1. h-BN, carbon-vacancy pair (CN–VB), at the measured lattice, charge -1, spin 1/2, about C1 symmetry, nucleus: B with 2 N at 1.44 to 1.55 Å and 1 C at 1.69 Å, 1.69 Å from the atom with the most spin: r²SCAN on HSE06 geometries (remark: a lower, rearranged state exists; in a test radical the isotropic part was over 25% off the all-electron value) ¹¹B Fermi contact term A_iso -25.9 MHz, ¹¹B anisotropic hyperfine constant b (A∥ = a + 2b) 2.23 MHz